First-principles data

O6PbSr2U [Fm-3m] by EV93 (remark: doubtful) => harmonic average of the effective mass of holes over crystal directions 2.703 m_e
NiO4Rb4 [C2/m] by PET-OMat-S (machine-learned potential) => bulk modulus B 20 GPa
Cs2MnBr4 [I4/mmm], on the lattice of Cs2MnCl4 by r²SCAN => magnetic moment per atom 0.71 Bohr magnetons per atom
Co2Fe3Mn3Ni2 [P4mm], -2.25% biaxial strain in the (001) plane by MEAM (force field) => energy relative to the unstrained structure 7.955 meV per atom, half-trace of the in-plane stress tensor (compression negative) -5.146 GPa
GeMg6O8 [Fm-3m] by HSE => atomic volume 9.8 Å^3/atom
CoRhV2 [P4/mmm] by GGA-PBEsol => bulk modulus B 253 GPa
Nb2Ru3 [I4/mmm] by PET-OMat-S (machine-learned potential) => E_f -0.09 eV/atom
CrGa [Pm-3m], -0.8% uniaxial strain along [111] by MS0 => magnetic moment per atom 0.00 Bohr magnetons per atom